Computed values

r2SCAN meta-GGA run on Nb4C3O2 (R-3m) finished: ρph(300 K) along the best-conducting direction (r2SCAN) = 97.55 uOhm cm, ratio of the largest to the smallest principal resistivity calculated with r2SCAN = 21.74, Ziman resistivity ρe-ph at T = 77 K (r²SCAN) = 20.81 uOhm cm, temperature coefficient of the phonon-limited resistivity at 300 K in r2SCAN = 0.386 % per K, Drude mean free time of electrons at 300 K from the r2SCAN functional = 2.7 fs, ħω_p (r²SCAN) = 3.54 eV
r2SCAN meta-GGA run on Hf2Ti4Os5Hg (P4/mmm) finished: ρph(300 K) along the best-conducting direction (r2SCAN) = 24.46 uOhm cm, ratio of the largest to the smallest principal resistivity calculated with r2SCAN = 4.37, Ziman resistivity ρe-ph at T = 77 K (r²SCAN) = 6.20 uOhm cm, temperature coefficient of the phonon-limited resistivity at 300 K in r2SCAN = 0.352 % per K, Drude mean free time of electrons at 300 K from the r2SCAN functional = 12.5 fs, ħω_p (r²SCAN) = 3.45 eV
r2SCAN meta-GGA run on Hf2GeSiTe2 (P-4m2) finished: ρph(300 K) along the best-conducting direction (r2SCAN) = 11.60 uOhm cm, ratio of the largest to the smallest principal resistivity calculated with r2SCAN = 17.50, Ziman resistivity ρe-ph at T = 77 K (r²SCAN) = 2.18 uOhm cm, temperature coefficient of the phonon-limited resistivity at 300 K in r2SCAN = 0.381 % per K, Drude mean free time of electrons at 300 K from the r2SCAN functional = 22.1 fs, ħω_p (r²SCAN) = 3.61 eV
r2SCAN meta-GGA run on HfTi3OsIr3Sb4 (R3m) finished: ρph(300 K) along the best-conducting direction (r2SCAN) = 69.31 uOhm cm, ratio of the largest to the smallest principal resistivity calculated with r2SCAN = 1.15, Ziman resistivity ρe-ph at T = 77 K (r²SCAN) = 9.22 uOhm cm, temperature coefficient of the phonon-limited resistivity at 300 K in r2SCAN = 0.376 % per K, Drude mean free time of electrons at 300 K from the r2SCAN functional = 13.7 fs, ħω_p (r²SCAN) = 2.22 eV
r2SCAN meta-GGA run on HfPd2Ag3 (P4/nmm) finished: ρph(300 K) along the best-conducting direction (r2SCAN) = 12.26 uOhm cm, ratio of the largest to the smallest principal resistivity calculated with r2SCAN = 2.34, Ziman resistivity ρe-ph at T = 77 K (r²SCAN) = 2.90 uOhm cm, temperature coefficient of the phonon-limited resistivity at 300 K in r2SCAN = 0.349 % per K, Drude mean free time of electrons at 300 K from the r2SCAN functional = 19.4 fs, ħω_p (r²SCAN) = 4.08 eV
r2SCAN meta-GGA run on MgSn3Sb4 (Pm-3m) finished: ρph(300 K) along the best-conducting direction (r2SCAN) = 49.78 uOhm cm, ratio of the largest to the smallest principal resistivity calculated with r2SCAN = 1.00, Ziman resistivity ρe-ph at T = 77 K (r²SCAN) = 11.11 uOhm cm, temperature coefficient of the phonon-limited resistivity at 300 K in r2SCAN = 0.341 % per K, Drude mean free time of electrons at 300 K from the r2SCAN functional = 3.2 fs, ħω_p (r²SCAN) = 5.58 eV
r2SCAN meta-GGA run on Ti2NbB6 (P6/mmm) finished: ρph(300 K) along the best-conducting direction (r2SCAN) = 6.70 uOhm cm
r2SCAN meta-GGA run on VCr2Si6 (I4/mmm) finished: ρph(300 K) along the best-conducting direction (r2SCAN) = 23.78 uOhm cm, ratio of the largest to the smallest principal resistivity calculated with r2SCAN = 5.61, Ziman resistivity ρe-ph at T = 77 K (r²SCAN) = 2.14 uOhm cm, temperature coefficient of the phonon-limited resistivity at 300 K = 0.437 % per K, Drude mean free time of electrons at 300 K from the r2SCAN functional = 22.6 fs, ħω_p (r²SCAN) = 2.57 eV
r2SCAN meta-GGA run on LiSc2Zn4Al (P4/mmm) finished: ρph(300 K) along the best-conducting direction (r2SCAN) = 13.03 uOhm cm, ratio of the largest to the smallest principal resistivity calculated with r2SCAN = 1.20, Ziman resistivity ρe-ph at T = 77 K (r²SCAN) = 2.45 uOhm cm, temperature coefficient of the phonon-limited resistivity at 300 K in r2SCAN = 0.363 % per K, Drude mean free time of electrons at 300 K from the r2SCAN functional = 12.7 fs, ħω_p (r²SCAN) = 5.13 eV
r2SCAN meta-GGA run on HfTa6Mo5 (P4/mmm) finished: ρph(300 K) along the best-conducting direction (r2SCAN) = 15.05 uOhm cm, ratio of the largest to the smallest principal resistivity calculated with r2SCAN = 3.07, Ziman resistivity ρe-ph at T = 77 K (r²SCAN) = 3.31 uOhm cm, temperature coefficient of the phonon-limited resistivity at 300 K in r2SCAN = 0.356 % per K, Drude mean free time of electrons at 300 K from the r2SCAN functional = 7.9 fs, ħω_p (r²SCAN) = 5.65 eV
r2SCAN meta-GGA run on Hf2B2C (P63/mmc) finished: ρph(300 K) along the best-conducting direction (r2SCAN) = 7.26 uOhm cm, ratio of the largest to the smallest principal resistivity calculated with r2SCAN = 1.46, Ziman resistivity ρe-ph at T = 77 K (r²SCAN) = 0.76 uOhm cm, temperature coefficient of the phonon-limited resistivity at 300 K = 0.498 % per K, Drude mean free time of electrons at 300 K from the r2SCAN functional = 34.3 fs, ħω_p (r²SCAN) = 3.94 eV
r2SCAN meta-GGA run on ErNiZnSi2 (I-4m2) finished: ρph(300 K) along the best-conducting direction (r2SCAN) = 10.83 uOhm cm, ratio of the largest to the smallest principal resistivity calculated with r2SCAN = 1.24, Ziman resistivity ρe-ph at T = 77 K (r²SCAN) = 1.65 uOhm cm, temperature coefficient of the phonon-limited resistivity at 300 K in r2SCAN = 0.381 % per K, Drude mean free time of electrons at 300 K from the r2SCAN functional = 22.3 fs, ħω_p (r²SCAN) = 4.35 eV
r2SCAN meta-GGA run on Zr6C5N (C2/m) finished: ρph(300 K) along the best-conducting direction (r2SCAN) = 15.65 uOhm cm
r2SCAN meta-GGA run on HoNi2Si2 (I4/mmm) finished: ρph(300 K) along the best-conducting direction (r2SCAN) = 12.06 uOhm cm, ratio of the largest to the smallest principal resistivity calculated with r2SCAN = 1.78, Ziman resistivity ρe-ph at T = 77 K (r²SCAN) = 2.41 uOhm cm, temperature coefficient of the phonon-limited resistivity at 300 K = 0.379 % per K, Drude mean free time of electrons at 300 K from the r2SCAN functional = 10.8 fs, ħω_p (r²SCAN) = 5.15 eV
r2SCAN meta-GGA run on SmPd5Ag2 (I4/mmm) finished: ρph(300 K) along the best-conducting direction (r2SCAN) = 9.17 uOhm cm, ratio of the largest to the smallest principal resistivity calculated with r2SCAN = 1.07, Ziman resistivity ρe-ph at T = 77 K (r²SCAN) = 1.79 uOhm cm, temperature coefficient of the phonon-limited resistivity at 300 K in r2SCAN = 0.349 % per K, Drude mean free time of electrons at 300 K from the r2SCAN functional = 34.9 fs, ħω_p (r²SCAN) = 3.86 eV
r2SCAN meta-GGA run on Mg2HfRh2Ag (P4/mmm) finished: ρph(300 K) along the best-conducting direction (r2SCAN) = 7.33 uOhm cm, ratio of the largest to the smallest principal resistivity calculated with r2SCAN = 2.12, Ziman resistivity ρe-ph at T = 77 K (r²SCAN) = 2.08 uOhm cm, temperature coefficient of the phonon-limited resistivity at 300 K in r2SCAN = 0.355 % per K, Drude mean free time of electrons at 300 K from the r2SCAN functional = 18.5 fs, ħω_p (r²SCAN) = 4.83 eV